Crystal; Space group; Case; Method; Remark; Result
NiPtSi2; P4mm; -; WC; -; "electronic DOS in a window of about ±0.2 eV centered on the Fermi energy 0.249 states/eV per atom; Fermi velocity averaged over the Fermi surface 5.821 10⁵ m/s"
Mo2Ti2CN(100); I-4m2; d_slab = 4.2 Å; vdW-DF-C09; -; electronic DOS in a window of about ±0.2 eV centered on the Fermi energy 0.754 states/eV per atom
dhcp palladium(0001); -; d_slab = 15.8 Å; GGA-PBEsol; -; electronic DOS in a window of about ±0.2 eV centered on the Fermi energy 2.234 states/eV per atom
corundum-type Ti2O3; R-3c; -; RPBE; doubtful; electronic DOS in a window of about ±0.2 eV centered on the Fermi energy 0.454 states/eV per atom
RuSc; -; (110)-cut slab, ca. 9 Å thick; GGA-PBE; doubtful: the average over energy may be far from the value at the Fermi level itself, and can even change the other way; electronic DOS in a window of about ±0.2 eV centered on the Fermi energy 0.925 states/eV per atom
aluminum; -; (111)-cut slab, thickness of about 12 Å, with substitution of the outermost Al by Sb; DFT-LDA; doubtful: the k-mesh, or the interpolation on it, may be too coarse; electronic DOS in a window of about ±0.2 eV centered on the Fermi energy 0.412 states/eV per atom
CoPtSi2; -; (010) film, about 12 Å thick (on the ordered crystal's own axes), with Ir for the outermost Pt; GGA-PBEsol; -; electronic DOS in a window of about ±0.2 eV centered on the Fermi energy 0.347 states/eV per atom
MoNb2Si6(001); C222; d_slab = 19.6 Å; GGA-PBEsol; -; electronic DOS in a window of about ±0.2 eV centered on the Fermi energy 0.504 states/eV per atom
CrFeTe2; Imm2; (010) surface, 11.4 Å film; DFT-LDA; -; "electronic DOS in a window of about ±0.2 eV centered on the Fermi energy 0.986 states/eV per atom; spin polarization near the Fermi level -27.97 %; maximum atom-resolved spin moment 3.609 Bohr magnetons"
TaC; -; (110) film, about 10 Å thick, with V for the outermost Ta; PW91; -; electronic DOS in a window of about ±0.2 eV centered on the Fermi energy 0.450 states/eV per atom
Co2CaAs2; -; (101)-cut slab, ~11 Å thick, indexed on the ordered crystal's axes, outermost As replaced by Sb; r2SCAN meta-GGA; -; "electronic DOS in a window of about ±0.2 eV centered on the Fermi energy 0.573 states/eV per atom; spin polarization near the Fermi level 16.23 %; maximum atom-resolved spin moment 1.039 Bohr magnetons"
NiPdCoFe3; Cm; -; GGA-PBEsol; -; "electronic DOS in a window of about ±0.2 eV centered on the Fermi energy 0.836 states/eV per atom; spin polarization near the Fermi level -56.61 %; maximum atom-resolved spin moment 2.688 Bohr magnetons"
ZnPd2La(10-10); P63/mmc; d_slab = 11.4 Å; r2SCAN meta-GGA; -; electronic DOS in a window of about ±0.2 eV centered on the Fermi energy 0.455 states/eV per atom
Ni3Mg4(110); C2/m; d_slab = 11.4 Å; r2SCAN meta-GGA; -; electronic DOS in a window of about ±0.2 eV centered on the Fermi energy 0.621 states/eV per atom
molybdenum monocarbide; P63/mmc; -; rVV10; -; electronic DOS in a window of about ±0.2 eV centered on the Fermi energy 0.389 states/eV per atom
Ta2TiSi6; C222; -; GGA-PBE; -; electronic DOS in a window of about ±0.2 eV centered on the Fermi energy 0.236 states/eV per atom